We ran r2SCAN on Hf3 N1 Zn3 [#227] and found that its density is 11.63 g/cm³, its energy above competing phases is -33 meV/atom, its cohesive energy is 4.84 eV/atom and its states at Fermi level is 0.46 per eV per atom.

We ran PBEsol on Ba6Sr4La2Cu3O6N6 [Fmmm] and found that its density is 5.90 g/cm³, its energy above competing phases is 52 meV/atom and its states at Fermi level is 0.28 per eV per atom.

When Ag1 Ir1 Pr2 [#11] (without spin polarization) is calculated with r2SCAN, the density is 9.50 g/cm³ and the states at Fermi level is 0.707 per eV per atom.

When Ag15ZnTiP15N32 [I-4] is calculated with r²SCANh, the density is 6.21 g/cm³ and the energy above competing phases is 132 meV/atom.

We ran r2SCAN on Re1 W1 [#11] (without spin polarization) and found that its density is 20.00 g/cm³, its cohesive energy is 7.70 eV/atom and its states at Fermi level is 0.558 per eV per atom.

We ran r2SCAN on In1 N6 Re3 [#155] and found that its density is 10.57 g/cm³, its energy above competing phases is 21 meV/atom and its cohesive energy is 5.46 eV/atom.

Experimentally, TaCo2 (α, MgZn2 type, P63/mmc) has a density of 12.73 g/cm³ (X-ray density, X-ray diffraction). We ran r2SCAN on C15 TaCo2 and found that its density is 12.88 g/cm³, its energy above competing phases is 34 meV/atom, its cohesive energy is 5.91 eV/atom and its states at Fermi level is 0.68 per eV per atom.

We ran r2SCAN on Li1 O6 Ru1 Te1 [#163] and found that its density is 5.21 g/cm³, its energy above competing phases is 12 meV/atom and its cohesive energy is 4.27 eV/atom.

When LuMo3 [P4/nmm] is calculated with r2SCAN, the density is 10.48 g/cm³, the energy above competing phases is 69 meV/atom, the cohesive energy is 5.24 eV/atom and the states at Fermi level is 0.34 per eV per atom.

We ran r2SCAN on Mo1 N8 Zr7 [#225] and found that its density is 7.44 g/cm³, its energy above competing phases is 51 meV/atom, its cohesive energy is 6.97 eV/atom and its states at Fermi level is 0.31 per eV per atom.

When K4Te2S [P42/mcm] is calculated with r2SCAN, the density is 2.95 g/cm³, the energy above competing phases is 88 meV/atom and the cohesive energy is 2.61 eV/atom.

We ran r2SCAN on Al6 Ge1 Zr3 [#65] and found that its density is 4.67 g/cm³, its energy above competing phases is 152 meV/atom, its cohesive energy is 4.69 eV/atom and its states at Fermi level is 0.47 per eV per atom.

We ran r2SCAN on Hf1 Rh2 Sn1 [#194] and found that its density is 11.79 g/cm³, its energy above competing phases is 108 meV/atom, its cohesive energy is 5.86 eV/atom and its states at Fermi level is 0.56 per eV per atom.

We ran r²SCAN+rVV10 on GeTa2O6 [Cc] and found that its density is 7.72 g/cm³, its energy above competing phases is 37 meV/atom and its cohesive energy is 6.92 eV/atom.

When Li2 Mg1 O4 Zr1 [#119] is calculated with r2SCAN, the density is 4.06 g/cm³, the energy above competing phases is 16 meV/atom and the cohesive energy is 5.68 eV/atom.

We ran r2SCAN on Ru1 Sb2 Zr6 [#174] and found that its density is 7.45 g/cm³, its energy above competing phases is 112 meV/atom, its cohesive energy is 5.61 eV/atom and its states at Fermi level is 0.79 per eV per atom.

When NiSe (phase not stated) is measured, the density is 7.2 g/cm³ (300 K) and the cohesive energy is 728 kJ/mol (heats of formation). When nickel(II) selenide [#216] is calculated with r2SCAN, the density is 6.20 g/cm³, the cohesive energy is 3.81 eV/atom and the states at Fermi level is 0.968 per eV per atom.

We ran r2SCAN on Cs1 S4 Ta34 [#123] and found that its density is 14.29 g/cm³, its energy above competing phases is 24 meV/atom, its cohesive energy is 7.50 eV/atom and its states at Fermi level is 0.97 per eV per atom.

When Li1 O6 Sb1 Sn1 Zn1 [#146] is calculated with r²SCAN+rVV10, the density is 6.34 g/cm³ and the energy above competing phases is 25 meV/atom.

We ran r²SCAN+rVV10 on SnSi9 [P-1] and found that its density is 2.91 g/cm³, its energy above competing phases is 50 meV/atom and its cohesive energy is 4.63 eV/atom.

When Ba12 O20 Sr1 [#148] is calculated with r2SCAN, the density is 5.57 g/cm³, the energy above competing phases is 58 meV/atom and the cohesive energy is 4.80 eV/atom.

We ran r2SCAN on N2 Nb1 Ta1 [#174] and found that its density is 11.00 g/cm³, its energy above competing phases is -1 meV/atom, its cohesive energy is 7.35 eV/atom and its states at Fermi level is 0.11 per eV per atom.

When Cu12 Ni5 O1 [#115] is calculated with r2SCAN, the density is 8.88 g/cm³, the energy above competing phases is 109 meV/atom, the cohesive energy is 4.07 eV/atom and the states at Fermi level is 0.55 per eV per atom.

When K1 Mn1 S2 [#12] is calculated with r2SCAN, the density is 2.65 g/cm³, the energy above competing phases is 107 meV/atom and the cohesive energy is 3.57 eV/atom.